Calculated properties

Gd2MoO6 (I-42m), at 8 GPa | DFT (r2SCAN) | max. atomic spin moment ms: 6.748 μB
CuTiB (R3m) | PET-OMat-S (machine-learned potential) | lowest q = 0 optical phonon frequency ν_opt (minus sign if imaginary): 97.03 cm-1
Ta7YO19 (P-6c2), +0.5% biaxial strain in the (0001) plane | CAM-B3LYP | computed bandgap energy: 7.92 eV
MoMnCu6 (P-6m2), on the lattice of MoMnCo6 | hybrid DFT (HSE06) | computed bandgap energy: 0.00 eV
CrV2S4Se2 (P3m1), +0.75% biaxial strain in the (0001) plane | r²SCAN+rVV10 | net magnetic moment μ: 0.43 μB/atom
CuCrO2 (P63/mmc) | TM | computed bandgap energy: 1.39 eV [measured: CuCrO2 (R-3m): band gap = 3.2 eV]
ZnBe3STe3 (R3m) | DFT-PBEsol | volume: 21.2 Å³/atom
In3AlSn4 (Cmmm) | DFT (r2SCAN) | formation energy: 0.17 eV/atom